Computed values

| Crystal | Symmetry | System | Theory | Remark | Result |
|---|---|---|---|---|---|
| orthorhombic Zr2V2C3Si | No. 44 | - | PET-MAD-S 1.6 (machine-learned potential) | without LO-TO splitting | highest Γ-point phonon frequency 676 cm^-1 |
| VPd3 | Pm-3m | +1.5% uniaxial strain along [111] | MEAM (force field) | not the ground state | softest optical mode frequency at q = 0 (negative if unstable) 139.6 cm^-1 |
| VCo2Zn | P4/mmm | +4.5% shear strain between [110] and [001] | DFT (LDA) | without LO-TO splitting | highest Γ-point phonon frequency 300 cm^-1 |
| hexagonal ZrAuIn | No. 194 | - | DFT (LDA) | - | atomic volume 19.4 Å³/atom |
| HfZrN2O | I4mm | - | LAK | - | theoretical direct band gap 2.737 eV |
| tetragonal V3Se2 | No. 139 | at the lattice parameters of V3S2 | r²SCAN+rVV10 | - | DOS within ~0.2 eV of EF 0.600 states/eV per atom |
| tetragonal LaHgPO | No. 129 | - | r²SCAN+rVV10 | - | electron effective mass 0.24 m0 |
| BiSb3P4S4 | P1 | - | MACE-MPA-0+D3(BJ) (machine-learned potential) | - | softest optical mode frequency at q = 0 (negative if unstable) 33.58 cm^-1 |
| orthorhombic GaAlBP3 | No. 44 | - | PBEsol+D3(BJ)-ATM | - | directional harmonic mean hole mass ⟨1/mh*⟩⁻¹ 0.281 m0; G_VRH 63.32 GPa; Hill Young's modulus EH 159.1 GPa; VRH Poisson's ratio 0.256; estimated Vickers hardness (empirical correlation) 9.561 GPa |
| InSbS3 | Cmc21 | -1.2% uniaxial strain along [010] | r²SCAN+D3(BJ) | - | theoretical band gap Eg 0.79 eV |
| tetragonal LaTiPt2Zn | No. 119 | - | SevenNet-l3i5 (machine-learned potential) | - | elastic stiffness constant C44 16.69 GPa; VRH Poisson's ratio 0.424; longitudinal wave velocity of the polycrystalline aggregate 3.505 km/s; vt (polycrystal) 1.271 km/s; θD^el 158.3 K |
| triclinic CsTlCu2Br3Cl | No. 1 | biaxially strained by +2.4% in the (001) plane | DFT (r2SCAN) | - | softest optical mode frequency at q = 0 (negative if unstable) 19.54 cm^-1; ε∞ (isotropic average) 3.351; directionally averaged long-wavelength refractive index 1.831 |
| monoclinic Si2C3 | No. 12 | - | hybrid DFT (HSE06) | - | theoretical band gap Eg 1.73 eV |
| C15b MgCu4Sn | - | biaxially strained by +1% in the (001) plane | DFT-PBEsol | - | theoretical band gap Eg 0.00 eV |
| WTi5C6 | P-6m2 | - | optB88-vdW | - | atomic volume 10.8 Å³/atom |
| orthorhombic BaSrO4 | No. 65 | biaxially strained by +1% in the (100) plane | DFT-PBEsol | doubtful: two programs disagree under PBEsol | static relative permittivity 23.8 |